First-principles data

HSE06 on r2SCAN geometries run on amorphous oxide of In and Zn in the atomic ratio 5:1, In atom (neighbours O at 2.08, 2.13, 2.15, 2.18 and 2.21 Å; H at 1.89 Å; nearest metal Zn at 3.13 Å; 1.89 Å from the defect) at an O vacancy holding one H (charge +1; as H on metal; the missing O was bonded to 4 In; nearest metals In at 2.2 Å, In at 2.3 Å, In at 2.5 Å, In at 2.7 Å and Zn at 2.9 Å) (remark: such values missed their lab check, which had only other elements; a learned potential made the glass) finished: ¹¹⁵In C_Q = 151 MHz, asymmetry parameter of the nuclear quadrupole interaction = 0.59
HSE06 on r2SCAN geometries run on amorphous 1:2:1 indium-gallium-zinc oxide, In atom (with a share of the trapped electrons; neighbours O at 2.08, 2.17, 2.34 and 2.34 Å; nearest metal In at 2.73 Å; 3.35 Å from the defect) at an O vacancy holding one H (charge -1; as H on metal; the missing O was bonded to 1 Ga and 3 Zn; nearest metals Zn at 1.7 Å, Zn at 1.8 Å, Zn at 2.3 Å, Ga at 2.8 Å and In at 3.5 Å) (remark: such values missed their lab check, which had only other elements; a learned potential made the glass; metals trap two of the electrons, and in HSE06 such forms are almost never as stable as charge +1) finished: ¹¹⁵In C_Q = -343 MHz, asymmetry parameter of the nuclear quadrupole interaction = 0.47
DFT-r2SCAN run on amorphous InGaZnO4 (cooled at 270 K/ps), In atom (bonded to 5 O; 3.52 Å from the defect) at an O vacancy holding one H (charge +1; as H on metal; the missing O was bonded to 2 In and 1 Ga; nearest metals Ga at 1.9 Å, In at 2.1 Å, In at 2.5 Å, Ga at 3.5 Å and In at 3.5 Å) (remark: such values missed their lab check, which had only other elements; a learned potential made the glass; the sign means little, as η is near 1) finished: ¹¹⁵In C_Q = 180 MHz, asymmetry parameter of the nuclear quadrupole interaction = 0.95
HSE06 on r2SCAN geometries run on amorphous oxide of In and Ga in the atomic ratio 3:1, In atom (bonded to 6 O at 2.09 to 2.39 Å) (the higher in coupling of 2 such), pristine structure from quench run 2 (remark: such values missed their lab check, which had only other elements; a learned potential made the glass) finished: ¹¹⁵In C_Q = 174 MHz
DFT-r2SCAN run on amorphous 4:2:3 indium-gallium-zinc oxide, In atom (bonded to 5 O at 2.07 to 2.29 Å), pristine structure from quench run 4 (remark: such values missed their lab check, which had only other elements; a learned potential made the glass) finished: ¹¹⁵In C_Q = 325 MHz, asymmetry parameter of the nuclear quadrupole interaction = 0.43
LAK on r2SCAN geometries run on amorphous In-Zn oxide (In:Zn = 1:1), In atom (bonded to 4 O at 2.04 to 2.21 Å), defect-free, quenched sample 1 (remark: such values missed their lab check, which had only other elements; a learned potential made the glass) finished: ¹¹⁵In C_Q = -302 MHz
r2SCAN with semicore states run on amorphous 10:1:1 indium-gallium-zinc oxide, In atom (bonded to 5 O at 2.08 to 2.21 Å), pristine structure from quench run 1 (remark: such values missed their lab check, which had only other elements; a learned potential made the glass) finished: ¹¹⁵In C_Q = -226 MHz
HSE06 on r2SCAN geometries run on amorphous 2:1:1 indium-gallium-zinc oxide, In atom (bonded to 6 O; 3.92 Å from the defect) at an O vacancy holding one H (charge +1; as H on metal; the missing O was bonded to 3 In and 1 Ga; nearest metals In at 2.0 Å, Ga at 2.0 Å, In at 2.7 Å, In at 3.3 Å and Ga at 3.6 Å) (remark: such values missed their lab check, which had only other elements; a learned potential made the glass) finished: ¹¹⁵In C_Q = 213 MHz
r2SCAN with semicore states run on amorphous 4:1:1 indium-gallium-zinc oxide, In atom (bonded to 6 O at 2.05 to 2.27 Å), pristine structure from quench run 2 (remark: such values missed their lab check, which had only other elements; a learned potential made the glass) finished: ¹¹⁵In C_Q = -150 MHz
DFT-r2SCAN run on amorphous In-Zn oxide (In:Zn = 1:2), In atom (bonded to 6 O; 2.58 Å from the defect) at interstitial H (charge -1; as a hydroxyl; nearest metals Zn at 2.4 Å, Zn at 2.5 Å, In at 2.6 Å, In at 2.6 Å and In at 2.8 Å) (remark: such values missed their lab check, which had only other elements; a learned potential made the glass; it may ionize in a larger cell; metals trap two of the electrons, and in HSE06 such forms are almost never as stable as charge +1; includes a lasting rearrangement of the glass) finished: ¹¹⁵In C_Q = -131 MHz, asymmetry parameter of the nuclear quadrupole interaction = 0.78
LAK on r2SCAN geometries run on amorphous 3:1:1 indium-gallium-zinc oxide, In atom (bonded to 5 O; 3.48 Å from the defect) at an O vacancy (charge +2; the missing O was bonded to 2 In, 1 Ga and 1 Zn; nearest metals Zn at 2.1 Å, In at 2.4 Å, Ga at 2.5 Å, In at 2.7 Å and Zn at 3.3 Å) (remark: such values missed their lab check, which had only other elements; a learned potential made the glass; includes a lasting rearrangement of the glass) finished: ¹¹⁵In C_Q = -210 MHz
DFT-r2SCAN run on amorphous 1:3:2 indium-gallium-zinc oxide, In atom (bonded to 4 O and 1 H; to 5 O without the defect; 2.12 Å from the defect) at an O vacancy holding one H (charge +1; as H on metal; the missing O was bonded to 1 In, 1 Ga and 2 Zn; nearest metals Ga at 1.8 Å, Zn at 1.9 Å, In at 2.4 Å, Zn at 2.6 Å and Ga at 3.6 Å) (remark: such values missed their lab check, which had only other elements; a learned potential made the glass) finished: ¹¹⁵In C_Q = -219 MHz, asymmetry parameter of the nuclear quadrupole interaction = 0.27